Compound & Symmetry & System & Method & Remark & Atomic volume [Å³/atom] \\
\hline
rhombohedral ordered In$_{0.6}$Al$_{0.4}$Sb$_{0.6}$As$_{0.4}$ & R3m & 1.5 GPa & DFT-r2SCAN & - & 29.3 \\
1T-hafnium disulfide & - & - & r²SCAN+D3(BJ) & - & 22.2 \\
cubic ClK$_{3}$O$_{4}$Te & P-43m & - & MACE-MPA-0 (machine-learned potential) & - & 24.0 \\
orthorhombic Ba$_{2}$CuGe$_{6}$Pt & Amm2 & - & OFR2 & - & 20.9 \\
AuAlS2 & C2/c & -1.5% biaxial strain in the (001) plane & PBEsol+D3 & - & 18.0 \\
orthorhombic ordered ZrTaSi$_{0.75}$Ge$_{0.25}$ & Amm2 & - & DFT-PBEsol & doubtful: it relaxed to a cell whose proportions differ from the given one's by over 8% & 17.9 \\
tetragonal CoLaSi & P4/nmm & - & DFT-PBEsol & - & 19.1 \\
monoclinic I$_{4}$InK$_{2}$Na & P2/m & +0.75% [010] uniaxial strain & DFT (LDA) & - & 37.7 \\